First-principles data

Calculations on a vanadium-on-Ti substitution in a sheet of TiHf$_{2}$Se$_{6}$ (sublattice concentration 1/4) with r²SCAN+D3(BJ) yield an electron work function of 5.73 eV.
With HSE12s, we obtain for Mo$_{3}$WTaS$_{10}$ (Cm) a density of states N(E) averaged over approximately E$_{F}$ ± 0.4 eV of 0.180 states/eV per atom.